DFT results

LaNbSi3 (P63/mmc) by r²SCAN -> unscreened plasma energy of free electrons 3.12 eV, least unscreened plasma energy over polarisations 2.94 eV, lowest plasmon 16.12 eV, sunlight absorbed by an opaque piece 50 %, daylight through a 10 nm film 21 %, width of hyperbolic range 0.00 eV